{"compound": "HfRe3N6", "space_group": "P63/mcm, no. 193", "system": "face: (0 0 1), rich: N", "method": "DFT (PBEsol)", "γ_(001) (most stable termination, N-rich limit) [J m-2]": 0.80, "Φ of the (001) surface (lowest-energy termination, N-rich limit) [eV]": 7.35}